DFT results

At the DFT-PBEsol level, O on the N site (O$_{N}$) (site 2 of 2) in Ga$_{7}$N$_{2}$P$_{2}$As$_{3}$ (No. 1) (on 1 of 4 sublattice sites) (remark: doubtful) shows an energy of substitution of -1.85 eV.
At the DFT-r2SCAN level, N on the S site (N$_{S}$) (site 2 of 4) in SrB$_{2}$S$_{4}$ (No. 9) (on 1 of 24 sublattice sites) shows an energy of substitution of 1.64 eV.
According to DFT (LDA), Al on the Zn site (Al$_{Zn}$) in ZnNi$_{3}$Y$_{2}$Ge$_{4}$ (No. 115) (on 1 of 4 sublattice sites) (remark: doubtful: it includes the strain energy of another functional's geometry) has an energy of substitution of -0.24 eV.
At the r2SCAN+SOC level, I on the Te site (I$_{Te}$) (site 1 of 3) in Hg$_{6}$SSe$_{2}$Te$_{3}$ (No. 1) (on 1 of 9 sublattice sites) (remark: doubtful: it includes the strain energy of another functional's geometry) shows an energy of substitution of -0.01 eV.
According to PET-OMat-S (machine-learned potential), Zn on the Sn site (Zn$_{Sn}$) in SnGa$_{2}$Sc$_{5}$ (No. 69) (on 1 of 4 sublattice sites) has an energy of substitution of 1.45 eV.
At the SCAN+rVV10 level, Zn substituting for Al in Cu2Al2S3Se (C2) (1 in 8) (remark: doubtful: it includes the strain energy of another functional's geometry) shows an energy of substitution of 1.47 eV.
According to DFT (LDA), Cl on the S site (Cl$_{S}$) (3-fold site) in Ag$_{2}$V$_{3}$SbS$_{6}$ (No. 157) (on 1 of 18 sublattice sites) (remark: doubtful: it includes the strain energy of another functional's geometry) has an energy of substitution of 0.00 eV.
According to DFT-PBEsol, C substituting for B in YNi3AuB (P-31m) (1 in 6) has an energy of substitution of 1.08 eV.
According to DFT-PBEsol, Sc on the Ca site (Sc$_{Ca}$) in cubic antiperovskite Ca$_{3}$GeO (No. 221) (on 1 of 24 sublattice sites) (remark: doubtful: a reported test of magnetic order or of stability may not show what is said of it) has an energy of substitution of 0.45 eV.
At the SevenNet-l3i5 (machine-learned potential) level, N on the O site (N$_{O}$) (site 1 of 2) in Li$_{2}$H$_{4}$O$_{2}$BrI (No. 25) (on 1 of 8 sublattice sites) shows an energy of substitution of 3.73 eV.
According to PET-OMat-S+D3(BJ) (machine-learned potential), Se on the Ag site (Se$_{Ag}$) (site 1 of 2) in Ag$_{3}$PS$_{4}$ (No. 31) (on 1 of 12 sublattice sites) has an energy of substitution of 1.12 eV.
According to DFT-r2SCAN, Mo on the W site (Mo$_{W}$) in Co$_{2}$FeW (No. 123) (on 1 of 8 sublattice sites) has an energy of substitution of 0.17 eV.
According to MS0, Zr on the Sc site (Zr$_{Sc}$) in Mn$_{4}$TiSc (No. 216) (on 1 of 4 sublattice sites) (remark: doubtful: it includes the strain energy of another functional's geometry) has an energy of substitution of -0.37 eV.
According to optB88-vdW, Li on the Zn site (Li$_{Zn}$) in Zn$_{2}$TiMg (No. 123) (on 1 of 16 sublattice sites) (remark: doubtful: it includes the strain energy of another functional's geometry) has an energy of substitution of 0.63 eV.
According to TM, Au on the Pt site (Au$_{Pt}$) (next to 3 Al and 5 Ru) in Al$_{4}$NiPt$_{4}$Ru$_{3}$ (No. 8) (on 1 of 12 sublattice sites) (remark: doubtful: it includes the strain energy of another functional's geometry) has an energy of substitution of 0.86 eV.
According to DFT-r2SCAN, Si on the In site (Si$_{In}$) (next to 1 In and 3 S) in GaIn$_{3}$SeS$_{3}$ (No. 6) (on 1 of 12 sublattice sites) has an energy of substitution of 1.86 eV.
At the BEEF-vdW level, Ga on the Pb site (Ga$_{Pb}$) in CdPb$_{2}$S$_{2}$Se (No. 139) (on 1 of 10 sublattice sites) (remark: doubtful: it includes the strain energy of another functional's geometry) shows an energy of substitution of 0.81 eV.
According to DFT-r2SCAN, Se on the Sb site (Se$_{Sb}$) (13-fold site) in Fe$_{3}$Ti$_{2}$Sb$_{2}$ (No. 160) (on 1 of 8 sublattice sites) has an energy of substitution of 0.71 eV.
According to DFT-r2SCAN, Pd on the Ru site (Pd$_{Ru}$) in RhRuCaC$_{2}$ (No. 119) (on 1 of 5 sublattice sites) has an energy of substitution of 0.65 eV.
At the DFT-PBEsol level, Hf on the In site (Hf$_{In}$) (site 2 of 2) in monoclinic VInO$_{4}$ (No. 12) (on 1 of 4 sublattice sites) shows an energy of substitution of -4.49 eV.
At the DFT-HSE06 level, Na on the Si site (Na$_{Si}$) in C40 MoSi$_{2}$ (on 1 of 18 sublattice sites) (remark: doubtful: it includes the strain energy of another functional's geometry) shows an energy of substitution of 3.42 eV.
At the DFT-r2SCAN level, Zr on the Ta site (Zr$_{Ta}$) in TaLiNa$_{2}$S$_{4}$ (No. 111) (on 1 of 4 sublattice sites) shows an energy of substitution of 1.11 eV.
According to DFT-HSE06, Bi on the Se site (Bi$_{Se}$) (site 1 of 2) in CdBeSe$_{2}$ (No. 33) (on 1 of 16 sublattice sites) has an energy of substitution of 3.37 eV.
At the PET-OMat-S (machine-learned potential) level, Se substituting for P in GaP (P42/mnm) (1 in 16) shows an energy of substitution of 0.05 eV.
According to DFT (LDA), Sn on the In site (Sn$_{In}$) in Pb$_{3}$InZr$_{5}$ (No. 193) (on 1 of 4 sublattice sites) (remark: doubtful: it includes the strain energy of another functional's geometry) has an energy of substitution of -0.50 eV.
According to SevenNet-l3i5+D3(BJ) (machine-learned potential), O substituting for S in In2S2Te (I41md) (1 in 12) has an energy of substitution of -1.24 eV.
According to DFT (LDA), Se on the Sb site (Se$_{Sb}$) (site 1 of 3) in Ga$_{7}$P$_{2}$As$_{2}$Sb$_{3}$ (No. 8) (on 1 of 9 sublattice sites) (remark: doubtful: it includes the strain energy of another functional's geometry) has an energy of substitution of -0.45 eV.
According to DFT-HSE06, Sb on the Pb site (Sb$_{Pb}$) (site 2 of 3) in ordered PbSe$_{0.75}$Te$_{0.25}$ (No. 44) (on 1 of 16 sublattice sites) (remark: doubtful: it includes the strain energy of another functional's geometry) has an energy of substitution of 1.61 eV.
According to TM, Be substituting for Ga in rock-salt GaN (Fm-3m) (1 in 27) (remark: doubtful: it includes the strain energy of another functional's geometry) has an energy of substitution of 0.58 eV.
At the DFT-PBEsol level, Ga substituting for Mg in MgLaNO (Pca21) (1 in 8) shows an energy of substitution of 1.87 eV.
At the r2SCAN+rVV10 level, Si on the N site (Si$_{N}$) in Al$_{2}$InNAs$_{2}$ (No. 8) (on 1 of 6 sublattice sites) shows an energy of substitution of 2.31 eV.
At the rev-vdW-DF2 level, Br on the Se site (Br$_{Se}$) (next to 1 Hf and 2 Sn) in Sn$_{2}$ZrHf$_{2}$Se$_{10}$ (No. 2) (on 1 of 20 sublattice sites) (remark: doubtful: it includes the strain energy of another functional's geometry) shows an energy of substitution of -1.22 eV.